Calculated properties

DFT-LDA run on C49 TiSi₂ [Cmcm], (001)-oriented surface, film thickness 7.2 Å finished: work function φ = 4.6 eV [measured: TiSi2 (Fddd): work function = 3.95 eV]
DFT-LDA run on TiSSe [P3m1], 2D sheet, 3-layer slab (remark: doubtful) finished: work function φ = 5.7 eV